Calculated properties

1. am-InGaZnO4, Zn atom (neighbours O at 1.94, 2.00 and 2.00 Å; H at 1.61 Å; nearest metal Ga at 2.81 Å; 1.61 Å from the defect) at an O vacancy holding one H (charge -1; as H on metal; the missing O was bonded to 1 In, 1 Ga and 1 Zn; nearest metals In at 1.6 Å, Ga at 1.7 Å, Zn at 2.5 Å, Zn at 2.7 Å and Ga at 3.7 Å): r²SCAN (remark: not checked against measurements; a learned potential made the glass; metals trap two of the electrons, and in HSE06 such forms are almost never as stable as charge +1; without the cell's charged background, about 0.2 eV higher per unit of positive charge; with the core hole its sign may differ) initial-state Zn 1s core-level shift (CLS) from the mean Zn binding energy in the defect-free film 0.67 eV, initial-state zinc 1s core-electron binding energy minus that of the same atom without the defect 0.23 eV